Calculated properties

AM05 run on rutile GeO2 (P42/mnm) (remark: doubtful: it includes the strain energy of another functional's geometry) finished: relative energy E_rel (reference: P41212 structure) = -41.92 meV/atom
DFT (r2SCAN) run on cubic HS (F-43m) (remark: doubtful: it includes the strain energy of another functional's geometry) finished: relative energy E_rel (reference: P41212 structure) = 1014 meV/atom
DFT-PBEsol run on CO2 (P3121) (remark: doubtful: it includes the strain energy of another functional's geometry) finished: relative energy E_rel (reference: P41212 structure) = 83.26 meV/atom
DFT-PBEsol run on α-quartz silica finished: relative energy E_rel (reference: P41212 structure) = 0.55 meV/atom
SevenNet-l3i5 (machine-learned potential) run on orthorhombic tellurium dioxide (TeO2) (P212121) finished: relative energy E_rel (reference: P41212 structure) = 1.56 meV/atom
DFT (LDA) run on cubic stannous fluoride (SnF2) (Fm-3m) finished: relative energy E_rel (reference: P41212 structure) = -0.01 meV/atom